Calculated properties

* monoclinic Sn<sub>7</sub>Cu<sub>2</sub>Ca<sub>6</sub> in C2/m, No. 12, (010) slab, top layer Sn7Cu2Ca6, then Sn7Cu2Ca6: r2SCAN meta-GGA mean in-plane tensile surface stress 0.6 N/m